Relaxed structures from a DFT study of Si on Ga's site at the Ga core of the 90° Shockley partial in GaSb (F-43m)

They can include metastable forms and reference structures, such as a clean host or a free molecule. Learned potentials proposed many of the starting structures, and made any amorphous part.

The defect in the dipole's cell (Ga287Sb288Si, charge -1), relaxed in r2SCAN:
576
Lattice="21.2393 -21.3152 0.0118 23.7565 21.3152 -0.032 0 0 17.3492" pbc="T T T"
Sb 22.116 -18.206 0.014
Ga 24.586 -17.303 0.016
Sb 16.966 -14.642 0.01
Sb 24.482 -14.648 0.01
Ga 19.474 -13.753 0.015
Ga 26.945 -13.711 0.007
Sb 11.876 -11.111 0.02
Sb 19.438 -11.091 0.012
Sb 26.916 -11.072 0.003
Ga 21.947 -10.208 0.01
Sb 21.978 -7.55 0.014
Sb 29.422 -7.564 -0.002
Ga 16.981 -6.652 0.004
Ga 24.483 -6.657 0.009
Ga 31.912 -6.705 0.015
Ga 9.308 -6.625 0.019
Sb 31.938 -4.069 0.004
Sb 9.213 -3.953 0.021
Sb 17.104 -3.99 0.003
Sb 24.598 -4.003 0.015
Ga 4.149 -3.103 0.017
Ga 19.657 -3.113 0.008
Ga 27.101 -3.095 0.001
Sb 20.006 -0.466 0.013
Sb 27.397 -0.454 0.011
Ga 1.257 0.453 0.036
Ga 22.521 0.453 -0.003
Sb 30.427 3.047 -0.007
Sb 22.857 3.1 0.006
Sb 38.341 3.052 -0.005
Sb 15.524 3.225 0.014
Ga 33.035 3.861 0.037
Ga 25.388 4.001 0.005
Ga 40.831 4.012 -0.012
Ga 18.006 4.055 0.005
Sb 33.087 6.57 0.006
Sb 18.068 6.685 0.004
Sb 25.504 6.662 0.003
Ga 28.028 7.545 0.006
Ga 35.614 7.502 -0.012
Ga 20.555 7.565 -0.002
Sb 20.576 10.211 -0.003
Sb 28.064 10.211 -0.002
Ga 15.611 11.047 0.014
Ga 23.064 11.107 -0.01
Ga 30.584 11.093 0.006
Sb 15.584 13.68 0.042
Sb 23.025 13.762 -0.016
Sb 30.558 13.767 -0.007
Ga 18.052 14.585 -0.022
Ga 25.516 14.655 -0.015
Sb 25.413 17.312 -0.022
Ga 20.403 18.182 -0.022
Ga 34.429 -3.276 0.122
Sb 3.802 -0.443 0.096
Ga 8.565 0.461 0.074
Ga 14.969 0.665 0.346
Sb 34.852 -0.685 0.511
Ga 12.68 0.678 1.324
Sb 37.518 -0.616 1.919
Sb 13.223 -3.851 1.997
Sb 11.879 3.153 2.028
Sb 30.629 -11.099 2.139
Ga 13.167 -6.548 2.092
Ga 37.996 -3.212 2.141
Ga 15.857 -3.05 2.149
Sb 31.002 -0.476 2.1
Ga 42.536 0.47 2.141
Ga 7.013 4.068 2.139
Ga 14.288 4.154 2.139
Ga 9.416 7.589 2.092
Sb 21.659 17.286 2.142
Ga 24.125 18.194 2.144
Sb 18.382 -18.195 2.176
Ga 20.868 -17.294 2.183
Sb 20.747 -14.641 2.179
Sb 28.185 -14.613 2.156
Ga 15.644 -13.805 2.18
Ga 23.237 -13.752 2.177
Sb 15.644 -11.113 2.173
Sb 23.197 -11.098 2.175
Ga 33.129 -10.282 2.157
Ga 10.619 -10.172 2.19
Ga 18.167 -10.214 2.184
Ga 25.686 -10.197 2.176
Sb 33.115 -7.661 2.159
Sb 10.633 -7.47 2.182
Sb 18.205 -7.54 2.193
Sb 25.712 -7.548 2.176
Ga 35.589 -6.802 2.245
Ga 20.733 -6.663 2.186
Ga 28.207 -6.663 2.164
Sb 5.459 -3.968 2.193
Sb 20.855 -4.001 2.198
Sb 28.296 -4.012 2.166
Ga 23.381 -3.099 2.183
Ga 30.793 -3.136 2.175
Ga 7.964 -3.023 2.237
Sb 23.656 -0.446 2.203
Ga 18.904 0.443 2.215
Ga 26.185 0.463 2.165
Sb 4.586 3.101 2.173
Sb 19.152 3.097 2.178
Sb 26.622 3.103 2.175
Ga 36.921 3.837 2.156
Ga 21.65 3.998 2.178
Ga 29.2 3.969 2.17
Sb 29.288 6.644 2.174
Sb 36.874 6.553 2.151
Sb 21.765 6.655 2.169
Sb 14.354 6.761 2.169
Ga 31.838 7.49 2.188
Ga 16.852 7.561 2.173
Ga 24.266 7.559 2.169
Sb 16.858 10.191 2.177
Sb 24.306 10.219 2.164
Sb 31.867 10.191 2.171
Ga 19.334 11.091 2.165
Ga 26.811 11.115 2.164
Sb 19.292 13.736 2.158
Sb 26.788 13.779 2.158
Ga 21.767 14.636 2.154
Ga 29.296 14.68 2.164
Sb 23.798 20.854 2.155
Sb 35.564 -4.176 2.305
Sb 16.411 -0.437 2.259
Ga 5.098 0.462 2.252
Sb 34.269 2.982 2.253
Sb 7.695 -0.357 2.422
Ga 33.478 0.416 2.476
Sb 12.654 -0.382 3.858
Ga 12.069 -2.976 4.224
Ga 38.69 0.43 4.159
Ga 10.665 4.118 4.225
Sb 10.657 6.743 4.248
Sb 16.964 -14.654 4.343
Sb 24.477 -14.653 4.345
Ga 19.473 -13.763 4.346
Ga 26.952 -13.759 4.341
Sb 19.442 -11.101 4.346
Sb 26.905 -11.116 4.338
Ga 14.385 -10.161 4.329
Ga 21.95 -10.214 4.345
Ga 29.388 -10.249 4.316
Sb 21.986 -7.556 4.347
Sb 29.38 -7.619 4.328
Sb 14.403 -7.464 4.304
Ga 31.88 -6.841 4.325
Ga 24.489 -6.656 4.344
Sb 31.873 -4.228 4.316
Sb 39.212 -4.054 4.329
Sb 24.605 -4.001 4.345
Ga 27.111 -3.104 4.335
Sb 27.366 -0.451 4.336
Sb 41.268 -0.463 4.25
Ga 29.869 0.425 4.279
Ga 1.254 0.459 4.333
Sb 15.435 3.1 4.281
Sb 38.316 3.077 4.309
Sb 8.202 3.23 4.329
Ga 17.926 3.979 4.339
Ga 25.391 4.008 4.341
Ga 40.83 3.998 4.305
Sb 18.04 6.631 4.337
Sb 25.512 6.672 4.338
Ga 20.529 7.532 4.336
Ga 35.621 7.496 4.329
Ga 13.131 7.606 4.337
Ga 28.037 7.565 4.334
Sb 13.122 10.225 4.337
Sb 20.563 10.184 4.329
Sb 28.085 10.238 4.331
Ga 23.05 11.091 4.333
Ga 30.61 11.139 4.329
Sb 23.014 13.747 4.325
Sb 30.619 13.829 4.325
Ga 18.054 14.614 4.329
Ga 25.502 14.641 4.324
Sb 25.39 17.297 4.315
Ga 20.413 18.201 4.303
Sb 22.121 -18.204 4.351
Ga 24.592 -17.302 4.355
Sb 11.877 -11.114 4.352
Ga 16.95 -6.612 4.36
Ga 9.384 -6.506 4.358
Sb 17.038 -3.939 4.374
Sb 9.411 -3.794 4.363
Ga 4.117 -3.117 4.35
Ga 19.612 -3.09 4.364
Sb 3.767 -0.457 4.352
Ga 15.139 0.43 4.397
Ga 22.49 0.455 4.403
Sb 22.861 3.102 4.35
Sb 30.424 3.052 4.363
Ga 33.051 3.878 4.435
Sb 33.086 6.58 4.387
Ga 15.624 11.038 4.351
Sb 15.607 13.662 4.373
Ga 34.294 -3.298 4.471
Sb 19.95 -0.442 4.455
Ga 8.792 0.668 4.704
Sb 33.797 -0.703 4.93
Ga 11.075 0.663 5.693
Sb 31.194 -0.661 6.285
Sb 37.698 -0.486 6.404
Ga 42.5 0.452 6.437
Sb 11.822 3.148 6.366
Ga 9.424 7.586 6.435
Sb 18.355 -18.208 6.513
Ga 20.848 -17.31 6.519
Sb 20.736 -14.652 6.519
Sb 28.186 -14.607 6.523
Ga 23.231 -13.765 6.518
Ga 15.694 -13.744 6.51
Sb 15.667 -11.068 6.497
Sb 23.189 -11.109 6.516
Sb 30.632 -11.096 6.484
Ga 10.619 -10.174 6.52
Ga 18.19 -10.197 6.512
Ga 25.68 -10.214 6.508
Ga 33.12 -10.242 6.515
Sb 25.702 -7.565 6.513
Sb 33.11 -7.62 6.521
Sb 10.63 -7.476 6.523
Sb 18.226 -7.534 6.51
Ga 35.602 -6.801 6.544
Ga 20.752 -6.656 6.515
Ga 28.198 -6.7 6.503
Ga 13.162 -6.554 6.495
Sb 28.263 -4.057 6.508
Sb 5.429 -4.007 6.508
Sb 20.876 -3.999 6.516
Sb 13.21 -3.862 6.482
Ga 30.758 -3.259 6.475
Ga 37.961 -3.151 6.48
Ga 7.92 -3.053 6.508
Ga 23.407 -3.099 6.519
Sb 23.738 -0.45 6.541
Ga 26.255 0.471 6.53
Sb 4.59 3.116 6.511
Sb 19.12 3.088 6.518
Sb 26.617 3.116 6.517
Ga 14.306 4.014 6.464
Ga 21.635 3.987 6.514
Ga 29.174 3.995 6.507
Ga 37.032 3.972 6.512
Ga 7.032 4.075 6.521
Sb 21.756 6.648 6.508
Sb 36.946 6.647 6.496
Sb 14.333 6.66 6.485
Sb 29.279 6.663 6.508
Ga 16.824 7.522 6.502
Ga 24.262 7.546 6.506
Ga 31.817 7.538 6.524
Sb 16.851 10.158 6.511
Sb 24.301 10.206 6.501
Sb 31.856 10.221 6.507
Ga 19.328 11.068 6.495
Ga 26.806 11.096 6.5
Sb 19.298 13.714 6.486
Sb 26.774 13.758 6.493
Ga 21.765 14.645 6.49
Ga 29.279 14.648 6.488
Sb 21.662 17.302 6.478
Ga 24.131 18.208 6.484
Sb 23.817 20.871 6.477
Sb 35.57 -4.177 6.583
Ga 15.801 -3.006 6.564
Sb 7.334 -0.438 6.616
Ga 4.858 0.455 6.56
Ga 18.647 0.451 6.611
Sb 34.514 3.043 6.589
Sb 16.038 -0.345 6.757
Ga 35.228 0.452 6.8
Sb 11.073 -0.407 8.203
Ga 10.674 4.105 8.54
Sb 14.437 -7.502 8.648
Sb 39.209 -4.086 8.628
Ga 11.706 -3 8.55
Sb 27.56 -0.456 8.626
Sb 41.37 -0.466 8.636
Ga 30.158 0.432 8.605
Ga 38.858 0.396 8.603
Sb 30.478 3.084 8.644
Sb 10.646 6.727 8.603
Ga 13.131 7.571 8.646
Ga 18.054 14.588 8.646
Ga 20.406 18.188 8.645
Sb 22.116 -18.207 8.69
Ga 24.587 -17.306 8.686
Sb 24.486 -14.65 8.686
Sb 16.967 -14.643 8.683
Ga 19.474 -13.753 8.688
Ga 26.951 -13.718 8.682
Sb 11.88 -11.099 8.692
Sb 19.442 -11.088 8.686
Sb 26.92 -11.077 8.68
Ga 14.399 -10.187 8.673
Ga 21.951 -10.204 8.685
Ga 29.411 -10.202 8.655
Sb 29.428 -7.561 8.674
Sb 21.988 -7.544 8.688
Ga 31.921 -6.703 8.689
Ga 9.3 -6.623 8.691
Ga 16.98 -6.643 8.682
Ga 24.497 -6.65 8.685
Sb 31.961 -4.06 8.686
Sb 9.212 -3.956 8.694
Sb 17.101 -3.982 8.678
Sb 24.623 -3.991 8.69
Ga 4.149 -3.102 8.691
Ga 19.656 -3.106 8.691
Ga 27.141 -3.097 8.687
Sb 19.999 -0.458 8.7
Ga 1.249 0.452 8.719
Ga 22.529 0.451 8.696
Sb 38.34 3.044 8.671
Sb 8.266 3.108 8.654
Sb 22.857 3.1 8.686
Sb 15.51 3.233 8.678
Ga 33.081 3.908 8.706
Ga 25.388 4.001 8.689
Ga 40.829 4.007 8.662
Ga 17.994 4.056 8.683
Sb 33.097 6.602 8.677
Sb 18.065 6.687 8.679
Sb 25.502 6.661 8.681
Ga 28.028 7.538 8.684
Ga 35.628 7.517 8.663
Ga 20.551 7.569 8.674
Sb 13.124 10.195 8.657
Sb 20.573 10.215 8.671
Sb 28.063 10.206 8.675
Ga 15.619 11.033 8.676
Ga 23.062 11.11 8.667
Ga 30.58 11.092 8.682
Sb 15.595 13.658 8.695
Sb 23.023 13.765 8.661
Sb 30.554 13.764 8.667
Ga 25.515 14.658 8.661
Sb 25.411 17.315 8.654
Ga 34.461 -3.275 8.79
Sb 3.796 -0.444 8.786
Ga 8.604 0.432 8.75
Ga 14.933 0.679 9.046
Sb 34.971 -0.693 9.176
Ga 12.631 0.701 10.023
Sb 13.215 -3.834 10.69
Sb 37.547 -0.645 10.65
Sb 11.872 3.188 10.684
Sb 28.189 -14.625 10.835
Ga 23.238 -13.749 10.849
Sb 15.651 -11.105 10.845
Sb 23.203 -11.094 10.849
Sb 30.625 -11.092 10.822
Ga 33.123 -10.271 10.837
Ga 25.692 -10.19 10.849
Sb 33.109 -7.649 10.848
Ga 28.223 -6.651 10.844
Ga 13.165 -6.536 10.782
Ga 38.015 -3.244 10.816
Ga 15.853 -3.052 10.829
Ga 26.337 0.446 10.834
Ga 42.516 0.464 10.817
Sb 4.588 3.1 10.847
Sb 26.651 3.1 10.844
Ga 36.937 3.857 10.83
Ga 7.021 4.049 10.787
Ga 14.288 4.167 10.805
Sb 29.301 6.629 10.843
Sb 36.887 6.568 10.826
Sb 21.762 6.657 10.844
Sb 14.354 6.771 10.841
Ga 9.411 7.598 10.768
Ga 16.853 7.568 10.847
Ga 24.265 7.559 10.847
Sb 24.305 10.22 10.84
Sb 31.868 10.194 10.846
Ga 19.331 11.095 10.839
Ga 26.811 11.114 10.839
Sb 19.288 13.739 10.832
Sb 26.787 13.779 10.833
Ga 21.763 14.639 10.829
Ga 29.296 14.681 10.838
Sb 21.652 17.29 10.816
Ga 24.119 18.195 10.818
Sb 23.782 20.854 10.832
Sb 18.378 -18.197 10.853
Ga 20.865 -17.294 10.857
Sb 20.747 -14.64 10.853
Ga 15.653 -13.795 10.853
Ga 10.622 -10.17 10.865
Ga 18.175 -10.207 10.858
Sb 10.633 -7.468 10.853
Sb 18.216 -7.533 10.865
Sb 25.726 -7.54 10.851
Ga 35.602 -6.851 10.895
Ga 20.746 -6.655 10.86
Sb 35.603 -4.242 10.941
Sb 5.458 -3.966 10.868
Sb 20.877 -3.993 10.868
Sb 28.336 -3.998 10.856
Ga 23.41 -3.091 10.86
Ga 30.843 -3.127 10.876
Ga 7.965 -3.021 10.905
Sb 31.153 -0.472 10.864
Sb 16.384 -0.436 10.943
Sb 23.76 -0.444 10.857
Ga 18.884 0.446 10.898
Ga 5.106 0.463 10.942
Sb 34.299 3.027 10.916
Sb 19.148 3.1 10.852
Ga 29.229 3.947 10.859
Ga 21.649 4.001 10.854
Ga 31.846 7.495 10.869
Sb 16.856 10.196 10.854
Sb 7.719 -0.351 11.109
Ga 33.661 0.44 11.124
Sb 12.623 -0.359 12.606
Ga 12.035 -2.985 12.921
Sb 41.266 -0.463 12.941
Ga 38.693 0.436 12.871
Sb 15.44 3.107 12.944
Ga 10.657 4.133 12.861
Sb 10.657 6.753 12.927
Sb 22.122 -18.201 13.025
Ga 24.593 -17.295 13.024
Sb 16.967 -14.655 13.017
Sb 24.477 -14.646 13.019
Ga 19.475 -13.761 13.02
Ga 26.952 -13.75 13.01
Sb 11.88 -11.113 13.027
Sb 19.447 -11.099 13.019
Sb 26.911 -11.105 13.013
Ga 14.389 -10.165 13.003
Ga 21.955 -10.21 13.018
Ga 29.393 -10.226 12.997
Sb 21.997 -7.552 13.02
Sb 29.396 -7.594 13.014
Sb 14.411 -7.468 12.978
Ga 31.887 -6.775 13.013
Ga 16.959 -6.614 13.032
Ga 24.502 -6.647 13.019
Ga 9.383 -6.523 13.033
Sb 31.928 -4.159 13.036
Sb 39.214 -4.065 13.017
Sb 24.633 -3.993 13.021
Sb 17.051 -3.942 13.042
Sb 9.394 -3.811 13.036
Ga 4.112 -3.119 13.023
Ga 19.627 -3.09 13.03
Ga 27.144 -3.092 13.028
Sb 3.757 -0.459 13.024
Sb 27.485 -0.45 13.037
Ga 1.243 0.46 13.007
Ga 22.533 0.451 13.042
Sb 22.873 3.102 13.015
Sb 38.311 3.085 12.992
Sb 8.204 3.243 13.009
Ga 17.934 3.987 13.014
Ga 25.407 3.998 13.013
Ga 40.827 3.997 12.983
Sb 18.037 6.638 13.014
Sb 25.518 6.664 13.007
Ga 20.528 7.535 13.012
Ga 35.625 7.499 13.005
Ga 13.134 7.608 13.01
Ga 28.044 7.553 13.004
Sb 13.12 10.228 13.014
Sb 20.559 10.187 13.004
Sb 28.087 10.229 13
Ga 15.623 11.039 13.032
Ga 23.047 11.093 13.007
Ga 30.611 11.132 13.006
Sb 23.009 13.749 12.999
Sb 30.616 13.823 12.999
Ga 18.05 14.605 13.008
Ga 25.5 14.641 12.998
Sb 25.384 17.297 12.99
Ga 20.41 18.2 12.983
Ga 34.398 -3.301 13.086
Sb 19.983 -0.444 13.106
Ga 15.142 0.447 13.095
Ga 30.038 0.376 13.121
Sb 30.449 3.038 13.054
Ga 33.055 3.878 13.11
Sb 33.094 6.58 13.064
Sb 15.601 13.661 13.056
Sb 34.058 -0.73 13.421
Ga 8.8 0.695 13.413
Si 11.09 0.699 14.423
Sb 11.8 3.154 15.019
Sb 13.229 -3.876 15.142
Sb 37.719 -0.497 15.116
Ga 42.505 0.453 15.118
Ga 14.332 3.984 15.143
Ga 9.422 7.588 15.116
Sb 18.355 -18.206 15.19
Ga 20.848 -17.307 15.193
Sb 20.737 -14.649 15.193
Sb 28.182 -14.596 15.196
Ga 15.692 -13.753 15.183
Ga 23.23 -13.758 15.192
Sb 15.669 -11.079 15.169
Sb 23.193 -11.101 15.191
Sb 30.633 -11.093 15.161
Ga 10.621 -10.181 15.197
Ga 18.19 -10.202 15.185
Ga 25.683 -10.199 15.18
Ga 33.119 -10.234 15.19
Sb 33.109 -7.613 15.196
Sb 10.632 -7.482 15.199
Sb 18.229 -7.539 15.182
Sb 25.714 -7.549 15.19
Ga 35.599 -6.788 15.232
Ga 20.754 -6.66 15.186
Ga 28.209 -6.66 15.184
Ga 13.167 -6.573 15.169
Sb 5.423 -4.009 15.182
Sb 20.88 -4.004 15.183
Sb 28.315 -4.016 15.198
Ga 37.968 -3.159 15.172
Ga 7.918 -3.07 15.183
Ga 23.409 -3.101 15.185
Ga 30.793 -3.095 15.169
Ga 15.823 -3.012 15.233
Sb 23.739 -0.453 15.194
Sb 31.412 -0.538 15.189
Ga 4.859 0.465 15.217
Ga 26.25 0.461 15.181
Sb 4.586 3.123 15.183
Sb 19.13 3.088 15.187
Sb 26.627 3.109 15.189
Ga 21.644 3.986 15.18
Ga 29.187 3.996 15.191
Ga 37.014 3.967 15.192
Ga 7.024 4.089 15.199
Sb 14.318 6.639 15.16
Sb 21.76 6.647 15.178
Sb 36.942 6.64 15.172
Sb 29.28 6.662 15.183
Ga 16.814 7.515 15.183
Ga 24.267 7.543 15.176
Ga 31.819 7.53 15.203
Sb 16.84 10.157 15.197
Sb 24.302 10.204 15.172
Sb 31.859 10.215 15.183
Ga 19.323 11.06 15.173
Ga 26.808 11.093 15.17
Sb 19.293 13.707 15.165
Sb 26.775 13.756 15.164
Ga 21.759 14.642 15.166
Ga 29.281 14.645 15.163
Sb 21.658 17.299 15.157
Ga 24.128 18.206 15.161
Sb 23.817 20.87 15.155
Sb 35.571 -4.166 15.267
Sb 7.343 -0.446 15.287
Ga 18.682 0.449 15.266
Sb 34.499 3.025 15.269
Sb 16.077 -0.352 15.423
Ga 35.242 0.44 15.439
Sb 11.047 -0.393 16.853
Ga 11.719 -3.03 17.19
Ga 29.942 0.396 17.193
Ga 14.397 -10.204 17.343
Ga 29.406 -10.203 17.329
Sb 14.442 -7.523 17.318
Sb 39.206 -4.091 17.32
Sb 41.385 -0.468 17.32
Ga 38.893 0.42 17.269
Sb 8.242 3.127 17.339
Ga 10.665 4.076 17.251
Sb 10.649 6.707 17.272
Ga 13.132 7.56 17.324
Sb 13.124 10.186 17.325
